Simulation summary

Q: What does DFT (LDA) give for Mg4SnS3Te2 (I4mm)?
A: The average volume per atom is 21.7 Å3/atom.

Task: estimate the PBE+D3(BJ) result for a free-standing 2D crystal of ordered MoNbSe1.5Te2.5.
Answer: electronic density of states near the Fermi level (within about 0.2 eV) 0.440 states/eV per atom